Calculations on interstitial H in amorphous In-Ga-Zn oxide (In:Ga:Zn = 5:1:3) (charge -1, with H bonded to In at 1.76 Å, Ga at 2.04 Å, and 2.49 Å from the nearest O) with DFT-r2SCAN (remark: a learned potential made the glass; this method's wavenumbers just missed their lab check) yield a highest harmonic wavenumber of H of 1664 cm-1 and a Bader charge of H of -0.41 e.

Calculations on substitutional B on the Si sublattice at the Σ5 (210)/[001] STGB in fluorite NiSi2 (1 solute atom per 1.30 nm²) with DFT-PBEsol (remark: not checked against measurements; the fracture surfaces are metastable; the cut leaves faces that lie above the crystal's plain ones) yield a Rice-Wang change in the work of separation per solute atom (negative if embrittling) (solute left where the cleavage finds it) of 0.48 eV.

Calculations on a magnesium-on-silicon substitution (Mg_{Si}) in 4H-silicon carbide (Si_k site, net magnetic moment 1 μB when the charge is -1 and 0 μB when it is -2) with DFT-HSE06 (remark: such values missed their lab check) yield an emission width at 0 K (electron capture at charge -1) of 0.43 eV and an emission width at 0 K (hole capture at charge -2) of 0.34 eV.

With DFT-PBEsol, we obtain for the densely packed step exposing a triangular microfacet (step B) on the (111) facet of aluminum [Fm-3m, cubic] (non-reconstructed (331) vicinal slab, 1 ML step height, 5.7 Å terrace width) (remark: rough, as it depends on the slab's thickness; such dipoles came out smaller than the few measured ones) a step dipole moment per period (positive if it lowers the work function) of 0.017 D.

Calculations on an aluminum interstitial (Al_{i}) in AlZr [Cmcm, orthorhombic] with r2SCAN + transition-state theory with r2SCAN vibrations (remark: this method missed its lab check on diffusion in compounds) yield a log10 of the defect's own diffusion coefficient in cm²/s at 300 °C (along a) of -6.3.

With scalar-relativistic r2SCAN, we obtain for a single gas-phase pair of neutral Ti and Cs atoms (lowest state found, E(AB) − E(A) − E(B)) (remark: not checked against measurements) an interaction energy (0.7 Å apart) of 643.9 eV, an interaction energy (0.8 Å apart) of 410.0 eV and an interaction energy (0.9 Å apart) of 273.1 eV.

With DD-PBE0, we obtain for vacant O site in low-density amorphous InGaZnO4 (mass density 4.75 g/cm³) (remark: a learned potential made the glass; may be too deep; leaves out levels buried in the valence band) a standard deviation over sites of the filled Kohn-Sham defect level (charge 0) of 0.47 eV.

Calculations on SrHfO3 (perovskite, 8 f.u.) with 1 Y-for-Hf and 1 Ta-for-Hf substitutions (lowest arrangement found, stress-free, space group P-1, pseudocubic axes a ≤ b ≤ c, single domain at 0 K and fixed strain) with DFT (LDA) (remark: not checked against measurements) yield a permittivity between fields of ±1 MV/cm (along a) of 36.8, a polarization induced by 1 MV/cm (along a) of 3.17 μC/cm² and an energy density stored at 1 MV/cm (along a) of 1.57 J/cm³.

Calculations on MoO2Cl2 adsorbed on a full inhibitor layer of 3-hexyne (bound by hexyne → C6H9* + ½ H2; 2.8 per nm²) on bare TiN(100) (1.78 nm² cell) with transition-state theory on rev-vdW-DF2//r2SCAN+rVV10 (remark: not checked against measurements; its electronic state is in doubt; with estimated vibrations) yield a Arrhenius activation energy of molecular desorption (400 °C) of 2.73 eV, a log10 of the rate constant of molecular desorption in s⁻¹ (250 °C) of -7.2, a log10 of the rate constant of molecular desorption in s⁻¹ (400 °C) of -1.3 and a log10 of the rate constant of molecular desorption in s⁻¹ (550 °C) of 2.4.

Calculations on a single adatom of Cu on Mo(110) with one quarter of its top-layer sites taken by Mg with RPBE (remark: not checked against measurements; the added element's arrangement is assumed) yield a hopping diffusion barrier in the easiest direction of 0.584 eV.

Calculations on a 5-layer-thick MoS2 film stacked AbA-BaB-AcA-CbC-BcB (sites labeled bottom to top, uppercase for anions and lowercase for cations) with r2SCAN+rVV10 (remark: not checked against measurements) yield an interlayer binding energy (per interface) of 22.25 meV/Å², an electrostatic potential step (vacuum above minus below) of -113.5 mV and an out-of-plane 2D polarization (positive upward) of -1.005 pC/m.

With DFT-HSE06, we obtain for a platinum-on-silicon substitution (Pt_{Si}) in zinc blende SiGe [F-43m, cubic] (atomically ordered alloy, net magnetization 1 μB/cell (q = -1), 0 μB/cell (q = -2)) (remark: the same atoms are lower as another defect; the spin is unsure; from an extrapolated curve; such barriers missed their lab check, and real ones can be far lower) a classical capture barrier from the configuration-coordinate curves (hole capture at charge -2) of 1.22 eV.